Calculated properties

Crystal, Space group, Method, net spin moment [μB/atom]
magnesium silicide (MgSi3), Pbcm, r²SCAN, 0.00